| crystal | space group | case | theory | remark | result |
|---|---|---|---|---|---|
| pyrochlore Lu2V2O7 | Fd-3m | - | r2SCAN+U+rVV10 | - | volume 11.0 Å³ per atom |
| Li7AgMg48Sc8O64 | I4/mmm | - | r2SCAN | - | theoretical band gap 3.23 eV |
| Ca2FeRuB2 | P-4m2 | - | r2SCAN+rVV10 | - | density 3.81 g/cm³; energy above competing phases 55 meV/atom; cohesive energy 5.01 eV/atom; states at Fermi level 0.33 per eV per atom |
| In2AlSb3 | I-4m2 | - | r2SCAN | - | net magnetic moment 0.00 μB per atom |
| praseodymium scandium oxide (PrScO3) | Pnma | (100) facet | band alignment (HSE06, as a correction to r2SCAN) | 4f levels left out | barrier for electrons from GaN by HSE06 2.25 eV; barrier for holes from GaN by HSE06 0.66 eV; limiting barrier from GaN by HSE06 at the most stable face 0.66 eV |
| Ga2SbAs | I-42d | (102) surface | r2SCAN | on (102), next to Ga and Sb | barrier to splitting gaseous H2 in r2SCAN 0.864 eV; energy of H2's fragments side by side in r2SCAN 0.16 eV; transition-state energy for splitting H2 in r2SCAN 0.86 eV |
| Ba3CeCr2O9 | P-3m1 | - | r2SCAN | - | volume 13.5 Å³ per atom |
| Re2FeSi | Imm2 | (112) facet | r2SCAN | on the second side of (112), next to Fe and Re | energy of NH3's fragments side by side in r2SCAN -1.54 eV |
| Zr3TiO8 | I-42m | nickel at an interstitial site | r2SCAN, against HSE06's band edges | - | defect's donor level, below the conduction-band bottom 0.90 eV; defect's deepest level, from the nearer band edge 1.79 eV |
| Mg2V4O9 | C2/c | - | r2SCAN | - | formation energy -2.74 eV per atom |
| Cd2ZnTe2Se | Cmc21 | - | r2SCAN+rVV10 | - | energy of the cheapest swap of two unlike atoms 0.11 eV |
| Hf3SnN | Cmcm | (131) surface | r2SCAN | - | surface energy 1.66 J/m² |